Within DFT (r2SCAN), TiNb2Te4 (space group C2/m) is found to have a ⟨V_Bader⟩(Ti) of 12.3 Å3, a ⟨V_Bader⟩(Nb) of 16.3 Å3 and a ⟨V_Bader⟩(Te) of 31.9 Å3. Within r²SCAN+rVV10, Y4ScTe5 (space group I4/m) is found to have a ⟨V_Bader⟩(Y) of 17.2 Å3, a ⟨V_Bader⟩(Sc) of 13.1 Å3 and a ⟨V_Bader⟩(Te) of 40.0 Å3. Within DFT (r2SCAN), Ca2Ru2O7 (space group Ima2) is found to have a ⟨V_Bader⟩(Ca) of 11.9 Å3, a ⟨V_Bader⟩(Ru) of 9.8 Å3 and a ⟨V_Bader⟩(O) of 12.8 Å3. MnNi4Al3 (space group R-3m) was studied in DFT (r2SCAN), where its ⟨V_Bader⟩(Mn) equals 10.8 Å3, its ⟨V_Bader⟩(Ni) equals 16.5 Å3 and its ⟨V_Bader⟩(Al) equals 6.0 Å3. Within r²SCAN+rVV10, RbGdHgS3 (space group Cmcm) is found to have a ⟨V_Bader⟩(Rb) of 27.8 Å3, a ⟨V_Bader⟩(Gd) of 16.6 Å3, a ⟨V_Bader⟩(Hg) of 22.6 Å3 and a ⟨V_Bader⟩(S) of 31.5 Å3. Within DFT (r2SCAN), La2IrZn3Ge4 (space group P-4m2) is found to have a ⟨V_Bader⟩(La) of 22.2 Å3, a ⟨V_Bader⟩(Ir) of 23.3 Å3, a ⟨V_Bader⟩(Zn) of 15.1 Å3 and a ⟨V_Bader⟩(Ge) of 20.2 Å3. Within DFT (r2SCAN), Mg4AlSn (space group P4/mmm) is found to have a ⟨V_Bader⟩(Mg) of 8.8 Å3, a ⟨V_Bader⟩(Al) of 56.4 Å3 and a ⟨V_Bader⟩(Sn) of 58.8 Å3. Within DFT (r2SCAN), Cr3PdPt12 (space group P4/mmm) is found to have a ⟨V_Bader⟩(Cr) of 9.4 Å3, a ⟨V_Bader⟩(Pd) of 13.7 Å3 and a ⟨V_Bader⟩(Pt) of 16.4 Å3.